DFT results

Within ωB97M-V/SMD//B3LYP-D4, the intermediate in the aqueous cleavage of the Si-C bond of Si(OH)3-CH2SiH3 (a cluster model of SiC or SiCO) by F⁻ (no further explicit waters, etchant at 1 mol/L, associative path; at this point: adduct) is found to have a Si-C Wiberg bond order (bond to the leaving group) of 0.71, an intrinsic atomic orbital charge on the central Si of 1.82 e, an intrinsic atomic orbital charge on the leaving C of -1.12 e and a Si-F Wiberg bond order (new bond) of 0.42.
Within ωB97M-V/SMD//B3LYP-D4, the second transition state in the aqueous cleavage of the Si-C bond of SiF3-CH(SiH3)2 (a cluster model of SiC or SiCO) by HF2⁻ (3 further explicit waters, etchant at 1 mol/L, associative path; at this point: Si-F forms and H transfer) is found to have a Si-C Wiberg bond order (bond to the leaving group) of 0.68, an intrinsic atomic orbital charge on the central Si of 1.92 e, an intrinsic atomic orbital charge on the leaving C of -1.30 e and a Si-F Wiberg bond order (forming bond) of 0.20.
the fourth transition state in the aqueous cleavage of the Si-C bond of Si(OH)F2-CH2SiH3 (a cluster model of SiC or SiCO) by HF2⁻ (3 further explicit waters, etchant at 1 mol/L, associative path; at this point: Si-C breaks and H transfer) was studied in ωB97M-V/SMD//B3LYP-D4, where its Si-C Wiberg bond order (bond to the leaving group) equals 0.35, its intrinsic atomic orbital charge on the central Si equals 1.98 e and its intrinsic atomic orbital charge on the leaving C equals -1.10 e.
the second intermediate in the aqueous cleavage of the Si-C bond of SiF3-CH(SiH3)2 (a cluster model of SiC or SiCO) by HF2⁻ (3 further explicit waters, etchant at 1 mol/L, associative path; at this point: adduct) was studied in ωB97M-V/SMD//B3LYP-D4, where its Si-C Wiberg bond order (bond to the leaving group) equals 0.64, its intrinsic atomic orbital charge on the central Si equals 1.91 e and its intrinsic atomic orbital charge on the leaving C equals -1.28 e.
Within ωB97M-V/SMD//B3LYP-D4, the second transition state in the aqueous cleavage of the Si-C bond of SiF3-CH2SiH3 (a cluster model of SiC or SiCO) by water (3 further explicit waters, in pure water, associative path; at this point: H transfer) is found to have a Si-C Wiberg bond order (bond to the leaving group) of 0.75, an intrinsic atomic orbital charge on the central Si of 1.92 e and an intrinsic atomic orbital charge on the leaving C of -1.14 e.
the second intermediate in the aqueous cleavage of the Si-C bond of Si(OH)F2-CH3 (a cluster model of a low-k organosilicate) by HF2⁻ (3 further explicit waters, etchant at 1 mol/L, associative path; at this point: adduct) was studied in ωB97M-V/SMD//B3LYP-D4, where its Si-C Wiberg bond order (bond to the leaving group) equals 0.71, its intrinsic atomic orbital charge on the central Si equals 1.86 e and its intrinsic atomic orbital charge on the leaving C equals -0.91 e.
Within ωB97M-V/SMD//B3LYP-D4, the first transition state in the aqueous oxidation of the Si-C bond of Si(OH)3-CH2SiH3 (a cluster model of SiC or SiCO) by H2SO5 (3 further explicit waters, etchant at 1 mol/L, its parts already together, multistep oxidation; at this point: Si-O forms and 2 H transfers) is found to have a Si-C Wiberg bond order (bond to the leaving group) of 0.80, an intrinsic atomic orbital charge on the central Si of 1.81 e, an intrinsic atomic orbital charge on the leaving C of -1.12 e and a Si-O Wiberg bond order (forming bond) of 0.18.
Within ωB97M-V/SMD//B3LYP-D4, the first transition state in the aqueous cleavage of the Si-C bond of SiF3-CH3 (a cluster model of a low-k organosilicate) by NH2O⁻ (3 further explicit waters, etchant at 1 mol/L, associative path; at this point: Si-O forms and H transfer) is found to have a Si-C Wiberg bond order (bond to the leaving group) of 0.85, an intrinsic atomic orbital charge on the central Si of 2.01 e, an intrinsic atomic orbital charge on the leaving C of -0.96 e and a Si-O Wiberg bond order (forming bond) of 0.06.